Calculated properties

bare Ir(111) surface, surface Ir atom (bonded to 9 Ir, and to C of the adsorbate; 0.1 Å above the adsorbate-free surface's top heavy atom) beside reacted AlHMe2 (split into CH3Al (on Ir), H (on Ir) and CH3 (on Ir)), surface coverage 0.98 nm⁻² / r2SCAN ΔSCF on r2SCAN+rVV10 geometries (remark: its lab check passed, but had no case like this; other products may be lower) / Ir 4f7/2 core-electron binding energy (CEBE) from EF on a scale anchored to one measured line: 60.50 eV / Ir 4f7/2 chemical shift referenced to the substrate's own Ir 4f7/2 line: -0.31 eV / initial-state contribution to the substrate-referenced iridium 4f7/2 binding-energy shift: -0.41 eV / Ir 4f7/2 XPS shift due to final-state effects, measured from the substrate's own peak: 0.10 eV